Simulation summary

With MACE-MPA-0 (machine-learned potential), we obtain for a (001) slab of titanium ruthenium germanide (TiRuGe) [P4/nmm] (18.2 Å thick) a surface energy σ of 1.18 J/m2.